Simulation summary

Crystal	System	Functional	Remark	Result
bulk SiGe (F-43m) in which 3.12% of the silicon sites are occupied by selenium (impurity density 7.3×10²⁰ cm⁻³)	ordered alloy, periodic array of neutral dopants, at the undoped r2SCAN lattice, a competing form, site symmetry 3m	DFT (r2SCAN)	not checked against measurements	energy relative to the preferred form with site symmetry -43m 0.45 eV; mean nearest-neighbor distance of Se 2.656 Å; shortest nearest-neighbor distance of Se 2.478 Å; longest nearest-neighbor distance of Se 3.190 Å; displacement of Se from the lattice site 1.02 Å
GaAs (F-43m) with Mn on 3.12% of the Ga sites (6.9×10²⁰ cm⁻³)	periodic array of neutral dopants, at the undoped r2SCAN lattice, a competing form, site symmetry -43m	DFT (r2SCAN)	not checked against measurements	energy relative to the preferred form with site symmetry -43m 1.65 eV; mean nearest-neighbor distance of Mn 2.326 Å; displacement of Mn from the lattice site 0.00 Å